DFT results

With HSE06, we obtain for V₁₀NbW in P2/m, monoclinic a mean density of states in a window of roughly ±0.4 eV centred on E_F of 1.140 states/eV per atom.